Computed values

compound  symmetry  functional  ratio of the second-largest to the largest principal plasma energy  solar absorptance of a flat surface [%]  daylight transmittance at a film thickness of 10 nm [%]  quasi-static Q_LSPR (−ε_1/ε_2) at 633 nm  optical reflectance for 633 nm light [%]  633 nm reflectivity contrast between light polarizations [points]
PtPd₂LiB  P-62m  r2SCAN meta-GGA  0.54  39  28  0.332  59  8